Relaxed structures from a DFT study of these cases:
- cleavage on the (100) plane of TiSi (Pnma); FeB-type structure, axes b < c < a
- the (100) surface of TiSi (Pnma); FeB-type structure, axes b < c < a

They can include metastable forms, forms that only their symmetry keeps from distorting, and reference structures, such as a clean host or a free molecule. Many lattices were held, and may come from another functional. Learned potentials proposed many of the starting structures, and made any amorphous part.

A slab (12 Si and 12 Ti atoms), relaxed in r2SCAN with the first 6 atoms held:
24
Lattice="3.6322 0 0 0 4.9889 0 0 0 31.5" pbc="T T F"
Ti 2.724 4.348 13.617
Ti 0.908 1.854 14.58
Si 0.908 4.267 15.44
Si 2.724 0.722 16.011
Ti 2.724 3.135 16.871
Ti 0.908 0.641 17.834
Si 2.724 1.815 6.285
Ti 2.724 4.308 7.152
Ti 0.908 1.885 8.07
Si 0.908 4.281 8.915
Si 2.724 0.725 9.49
Ti 2.724 3.145 10.366
Ti 0.908 0.643 11.327
Si 0.908 3.216 12.189
Si 2.724 1.772 12.76
Si 0.908 3.217 18.691
Si 2.724 1.773 19.262
Ti 2.724 4.346 20.124
Ti 0.908 1.844 21.085
Si 0.908 4.263 21.961
Si 2.724 0.708 22.536
Ti 2.724 3.104 23.381
Ti 0.908 0.681 24.299
Si 0.908 3.174 25.166

A slab (12 Si and 12 Ti atoms), relaxed in r2SCAN with the first 6 atoms held:
24
Lattice="3.6322 0 0 0 4.9889 0 0 0 31.2" pbc="T T F"
Ti 0.908 0.641 13.721
Si 0.908 3.216 14.58
Si 2.724 1.773 15.152
Ti 2.724 4.348 16.011
Ti 0.908 1.854 16.975
Si 0.908 4.267 17.834
Ti 2.724 3.327 6.409
Ti 0.908 0.611 7.263
Si 0.908 3.202 8.081
Si 2.724 1.77 8.611
Ti 2.724 4.345 9.502
Ti 0.908 1.848 10.457
Si 0.908 4.264 11.33
Si 2.724 0.721 11.89
Ti 2.724 3.136 12.762
Si 2.724 0.715 18.405
Ti 2.724 3.133 19.257
Ti 0.908 0.636 20.239
Si 0.908 3.21 21.068
Si 2.724 1.792 21.655
Ti 2.724 4.367 22.454
Ti 0.908 1.809 23.433
Si 0.908 4.174 24.505
Si 2.724 0.617 24.871

A slab (12 Si and 12 Ti atoms), relaxed in r2SCAN with the first 6 atoms held:
24
Lattice="3.6322 0 0 0 4.9889 0 0 0 31.2" pbc="T T F"
Ti 0.908 0.641 13.721
Si 0.908 3.216 14.58
Si 2.724 1.773 15.152
Ti 2.724 4.348 16.011
Ti 0.908 1.854 16.975
Si 0.908 4.267 17.834
Ti 2.724 3.325 6.409
Ti 0.908 0.61 7.265
Si 0.908 3.202 8.083
Si 2.724 1.771 8.613
Ti 2.724 4.347 9.503
Ti 0.908 1.848 10.459
Si 0.908 4.264 11.328
Si 2.724 0.72 11.891
Ti 2.724 3.135 12.76
Si 2.724 0.72 18.403
Ti 2.724 3.133 19.254
Ti 0.908 0.635 20.222
Si 0.908 3.212 21.102
Si 2.724 1.776 21.681
Ti 2.724 4.356 22.49
Ti 0.908 1.878 23.474
Si 0.908 4.505 24.523
Si 2.724 3.077 24.908

A slab (12 Si and 12 Ti atoms), relaxed in r2SCAN with the first 6 atoms held:
24
Lattice="3.6322 0 0 0 4.9889 0 0 0 31.1" pbc="T T F"
Si 0.908 3.216 13.617
Si 2.724 1.773 14.188
Ti 2.724 4.348 15.048
Ti 0.908 1.854 16.011
Si 0.908 4.267 16.87
Si 2.724 0.722 17.442
Ti 0.908 0.56 6.597
Si 0.908 3.118 6.924
Si 2.724 1.815 7.692
Ti 2.724 4.375 8.533
Ti 0.908 1.846 9.507
Si 0.908 4.272 10.356
Si 2.724 0.713 10.938
Ti 2.724 3.128 11.791
Ti 0.908 0.641 12.768
Ti 2.724 3.135 18.291
Ti 0.908 0.633 19.268
Si 0.908 3.208 20.121
Si 2.724 1.778 20.703
Ti 2.724 4.341 21.551
Ti 0.908 1.88 22.526
Si 0.908 4.309 23.367
Si 2.724 0.624 24.135
Ti 2.724 3.054 24.462

A slab (24 Si and 24 Ti atoms), relaxed in r2SCAN with the first 12 atoms held:
48
Lattice="0 4.9889 0 -7.2644 0 0 0 0 31.1" pbc="T T F"
Si -6.356 3.216 13.617
Si -2.724 3.216 13.617
Si -4.54 1.773 14.189
Si -0.908 1.773 14.189
Ti -4.54 4.348 15.048
Ti -0.908 4.348 15.048
Ti -6.356 1.854 16.011
Ti -2.724 1.854 16.011
Si -6.356 4.267 16.871
Si -2.724 4.267 16.871
Si -4.54 0.722 17.443
Si -0.908 0.722 17.443
Ti -6.356 0.559 6.603
Ti -2.724 0.559 6.603
Si -6.356 3.118 6.928
Si -2.724 3.118 6.928
Si -4.54 1.815 7.697
Si -0.908 1.815 7.697
Ti -4.54 4.376 8.538
Ti -0.908 4.376 8.538
Ti -6.356 1.848 9.512
Ti -2.724 1.848 9.512
Si -6.356 4.273 10.359
Si -2.724 4.273 10.359
Si -4.54 0.713 10.942
Si -0.908 0.713 10.942
Ti -4.54 3.128 11.794
Ti -0.908 3.128 11.794
Ti -6.356 0.641 12.771
Ti -2.724 0.641 12.771
Ti -4.54 3.135 18.289
Ti -0.908 3.135 18.289
Ti -6.356 0.633 19.266
Ti -2.724 0.633 19.266
Si -6.356 3.208 20.118
Si -2.724 3.208 20.118
Si -4.54 1.778 20.7
Si -0.908 1.778 20.7
Ti -4.54 4.342 21.547
Ti -0.908 4.342 21.547
Ti -6.356 1.881 22.522
Ti -2.724 1.881 22.522
Si -6.356 4.31 23.363
Si -2.724 4.31 23.363
Si -4.54 0.624 24.131
Si -0.908 0.624 24.131
Ti -4.54 3.054 24.457
Ti -0.908 3.054 24.457

A slab (24 Si and 24 Ti atoms), relaxed in r2SCAN with the first 12 atoms held:
48
Lattice="0 4.9889 0 -7.2644 0 0 0 0 32.9" pbc="T T F"
Si -4.54 0.722 14.189
Si -0.908 0.722 14.189
Ti -4.54 3.135 15.048
Ti -0.908 3.135 15.048
Ti -6.356 0.641 16.011
Ti -2.724 0.641 16.011
Si -6.356 3.216 16.871
Si -2.724 3.216 16.871
Si -4.54 1.773 17.443
Si -0.908 1.773 17.443
Ti -4.54 4.348 18.302
Ti -0.908 4.348 18.302
Ti -2.724 1.943 6.578
Si -2.724 4.393 7.039
Si -4.643 0.731 7.61
Si -0.806 0.731 7.61
Ti -4.468 3.122 8.567
Ti -0.98 3.122 8.567
Ti -6.356 0.618 9.486
Ti -2.724 0.654 9.474
Si -6.356 3.197 10.29
Si -2.724 3.23 10.404
Si -4.539 1.771 10.929
Si -0.909 1.771 10.929
Ti -4.559 4.35 11.793
Ti -0.89 4.35 11.793
Ti -6.356 1.865 12.759
Ti -2.724 1.853 12.772
Si -6.356 4.27 13.62
Si -2.724 4.269 13.613
Ti -6.356 1.85 19.267
Ti -2.724 1.862 19.273
Si -6.356 4.258 20.135
Si -2.724 4.282 20.119
Si -4.545 0.719 20.709
Si -0.903 0.719 20.709
Ti -4.508 3.13 21.555
Ti -0.94 3.13 21.555
Ti -6.356 0.613 22.532
Ti -2.724 0.673 22.501
Si -6.356 3.124 23.313
Si -2.724 3.326 23.457
Si -4.448 1.824 24.084
Si -1 1.824 24.084
Ti -4.708 4.386 24.72
Ti -0.74 4.386 24.72
Ti -6.356 1.878 25.712
Si -6.356 4.367 26.582

A slab (24 Si and 24 Ti atoms), relaxed in r2SCAN with the first 12 atoms held:
48
Lattice="0 4.9889 0 -7.2644 0 0 0 0 32" pbc="T T F"
Ti -4.54 3.135 14.189
Ti -0.908 3.135 14.189
Ti -6.357 0.641 15.152
Ti -2.724 0.641 15.152
Si -6.357 3.216 16.011
Si -2.724 3.216 16.011
Si -4.54 1.773 16.583
Si -0.908 1.773 16.583
Ti -4.54 4.348 17.443
Ti -0.908 4.348 17.443
Ti -6.357 1.854 18.406
Ti -2.724 1.854 18.406
Si -6.357 1.834 6.254
Si -4.52 0.58 6.807
Si -0.929 0.58 6.807
Ti -4.659 3.093 7.685
Ti -0.79 3.093 7.685
Ti -2.724 0.676 8.573
Ti -6.357 0.577 8.708
Si -2.724 3.228 9.382
Si -6.357 3.203 9.542
Si -4.53 1.779 10.061
Si -0.918 1.779 10.061
Ti -4.529 4.348 10.936
Ti -0.92 4.348 10.936
Ti -6.357 1.849 11.92
Ti -2.724 1.86 11.891
Si -6.357 4.267 12.758
Si -2.724 4.267 12.754
Si -4.537 0.72 13.332
Si -0.912 0.72 13.332
Si -6.357 4.268 19.272
Si -2.724 4.267 19.269
Si -4.539 0.726 19.839
Si -0.909 0.726 19.839
Ti -4.533 3.143 20.706
Ti -0.915 3.143 20.706
Ti -2.724 0.639 21.668
Ti -6.357 0.653 21.655
Si -6.357 3.234 22.537
Si -2.724 3.215 22.562
Si -4.547 1.782 23.099
Si -0.902 1.782 23.099
Ti -4.54 4.372 23.933
Ti -0.909 4.372 23.933
Ti -2.724 1.698 24.763
Ti -6.357 1.797 24.854
Si -6.357 4.295 25.694

A slab (24 Si and 24 Ti atoms, net moment 2.5 μB), relaxed in r2SCAN with the first 12 atoms held:
48
Lattice="0 4.9889 0 -7.2644 0 0 0 0 32.9" pbc="T T F"
Si -4.54 0.722 14.189
Si -0.908 0.722 14.189
Ti -4.54 3.135 15.048
Ti -0.908 3.135 15.048
Ti -6.356 0.641 16.011
Ti -2.724 0.641 16.011
Si -6.356 3.216 16.871
Si -2.724 3.216 16.871
Si -4.54 1.773 17.443
Si -0.908 1.773 17.443
Ti -4.54 4.348 18.302
Ti -0.908 4.348 18.302
Ti -2.724 1.947 6.548
Si -2.724 4.426 7.028
Si -4.648 0.715 7.618
Si -0.8 0.715 7.618
Ti -4.452 3.117 8.566
Ti -0.996 3.117 8.566
Ti -6.356 0.612 9.495
Ti -2.724 0.648 9.482
Si -6.356 3.193 10.284
Si -2.724 3.224 10.408
Si -4.538 1.769 10.927
Si -0.91 1.769 10.927
Ti -4.561 4.347 11.791
Ti -0.887 4.347 11.791
Ti -6.356 1.861 12.758
Ti -2.724 1.852 12.772
Si -6.356 4.269 13.621
Si -2.724 4.27 13.613
Ti -6.356 1.851 19.268
Ti -2.724 1.865 19.274
Si -6.356 4.259 20.137
Si -2.724 4.287 20.12
Si -4.547 0.72 20.711
Si -0.901 0.72 20.711
Ti -4.504 3.133 21.559
Ti -0.944 3.133 21.559
Ti -6.356 0.613 22.537
Ti -2.724 0.677 22.501
Si -6.356 3.126 23.308
Si -2.724 3.338 23.474
Si -4.447 1.826 24.071
Si -1.001 1.826 24.071
Ti -4.727 4.388 24.737
Ti -0.721 4.388 24.737
Ti -6.356 1.877 25.719
Si -6.356 4.366 26.621
